Computed values

According to r2SCAN+rVV10 with HSE06 band edges, the As(0001)–1L PdS2 interface (remark: this method failed a lab check: a barrier's change between two contacts, against spectra) has an electron barrier of 0.513 eV and a hole barrier of 1.724 eV.
At the r2SCAN with HSE06 band edges level, VNi3 on AlN(10-10) (remark: this method failed its lab check) shows an electron barrier of 2.78 eV and a hole barrier of 2.82 eV.
At the r2SCAN+rVV10 with HSE06 band edges level, Im-3m Fe(110) on Fd-3m C(110) (remark: this method failed a lab check: a barrier's change between two metals on one substrate) shows an electron barrier of 4.02 eV and a hole barrier of 1.29 eV. Experiment gives Fe on C (diamond) a Schottky barrier for holes of 0.54 eV ((001) face, hydrogen-terminated surface, I-V).
According to r2SCAN+rVV10 with HSE06 band edges, P63/m Nb3Te4(10-10) on I41/a SrAu2O4(112) (remark: this method failed a lab check: a barrier's change between two metals on one substrate) has an electron barrier of 1.39 eV and a hole barrier of 1.74 eV.
According to r2SCAN with HSE06 band edges, TiNi on Ge(001) (remark: this method failed its lab check) has an electron barrier of 0.36 eV and a hole barrier of 0.29 eV.
At the r2SCAN+rVV10 with HSE06 band edges level, the I4/mmm In(001)/Fm-3m GeTe(100) interface (remark: this method failed a lab check: a barrier's change between two metals on one substrate) shows an electron barrier of 0.28 eV and a hole barrier of 0.00 eV.
At the r2SCAN with HSE06 band edges level, a PtSi contact on InGaAs2(110) (remark: this method failed a lab check: a barrier's change between two contacts on one III–V crystal; this method failed a lab check: a barrier's change between two nitrides or other such compounds on Si or Ge) shows an electron barrier of -0.05 eV and a hole barrier of 0.56 eV.
According to r2SCAN+rVV10 with HSE06 band edges, the P6_3/mmc Ta4AlC3(0001)/I4/mmm RbAgO(110) interface (remark: this method failed a lab check: a barrier's change between two metals on one substrate) has an electron barrier of 0.75 eV and a hole barrier of 2.13 eV.
At the r2SCAN with HSE06 band edges level, an YPd3 contact on N-terminated diamond(110) (remark: this method failed its lab check) shows an electron barrier of 2.38 eV and a hole barrier of 2.91 eV.
According to r2SCAN with HSE06 band edges, a V3Ir contact on AlGaN2(000-1) (remark: this method failed its lab check) has an electron barrier of 2.00 eV and a hole barrier of 2.18 eV.
According to hybrid DFT (HSE06), Ga_Ge at the NiGe(010)/Ge(001) interface (1.55×10¹⁴ cm⁻²) (remark: an idealized interface; the same calculation in r2SCAN failed its lab check) has an electron barrier of 0.64 eV and a hole barrier of 0.11 eV.
According to r2SCAN with HSE06 band edges, an YTe contact on Si(110) (remark: this method failed its lab check) has an electron barrier of 0.35 eV and a hole barrier of 0.76 eV.
At the r2SCAN+rVV10 with HSE06 band edges level, the Fm-3m Pt(100)/Fd-3m La2Sn2O7(100) interface (remark: this method failed a lab check: a barrier's change between two metals on one substrate) shows an electron barrier of 3.07 eV and a hole barrier of 1.37 eV.
According to r2SCAN with hybrid band edges, the amorphous Zr0.7Sr0.3O1.7–4H-SiC interface (remark: a learned potential made the glass; this method failed a lab check: barrier for electrons) has an electron barrier of 0.515 eV.
At the r2SCAN with HSE06 band edges level, TiRh3 on Ge(111) (remark: this method failed its lab check) shows an electron barrier of 0.63 eV and a hole barrier of 0.02 eV.
At the r2SCAN+rVV10 with HSE06 band edges level, the Im-3m Nb(111)/P6_3/mmc InSe(0001) interface (remark: this method failed a lab check: a barrier's change between two metals on one substrate) shows an electron barrier of 0.65 eV and a hole barrier of 0.47 eV.
According to r2SCAN with hybrid band edges, the amorphous Ho0.7Ga0.3O1.5–4H-SiC interface (remark: a learned potential made the glass; this method failed a lab check: barrier for electrons; 4f levels left out) has an electron barrier of -0.109 eV.
According to r2SCAN with hybrid band edges, the amorphous Ti0.6Ca0.4O1.6–1L MoS2 interface (remark: a learned potential made the glass; this method failed its lab check) has an electron barrier of 2.148 eV and a hole barrier of 1.252 eV.
According to r2SCAN+rVV10 with HSE06 band edges, Pnnm CuSe2(010) on P21/c La2SiO5(10-1) (remark: this method failed a lab check: a barrier's change between two metals on one substrate) has an electron barrier of 4.21 eV and a hole barrier of 2.04 eV.
At the r2SCAN with HSE06 band edges level, a TiC contact on Cd2SeTe(001) (remark: this method failed a lab check: a barrier's change between two contacts on one III–V crystal; this method failed a lab check: a barrier's change between two nitrides or other such compounds on Si or Ge) shows an electron barrier of -0.04 eV and a hole barrier of 1.13 eV.
At the r2SCAN+rVV10 with HSE06 band edges level, the P4/mmm MnPt(001)/I4_1/amd BaCu2O2(001) interface (remark: this method failed a lab check: a barrier's change between two metals on one substrate) shows an electron barrier of 1.83 eV and a hole barrier of 0.75 eV.
According to r2SCAN+rVV10 with HSE06 band edges, the P6/mmm NdGa2(10-12)/P4/nmm BaHCl(001) interface (remark: this method failed a lab check: a barrier's change between two metals on one substrate; 4f levels left out) has an electron barrier of 1.25 eV and a hole barrier of 3.18 eV.
According to r2SCAN+rVV10 with HSE06 band edges, the Ir(100)–1L MoTe2 interface (remark: this method failed a lab check: a barrier's change between two contacts, against spectra) has an electron barrier of 0.785 eV and a hole barrier of 0.591 eV.
According to r2SCAN+rVV10 with HSE06 band edges, P21/c MoO2(10-1) on F-43m ZnS(110) (remark: this method failed a lab check: a barrier's change between two metals on one substrate) has an electron barrier of 2.92 eV and a hole barrier of 0.49 eV.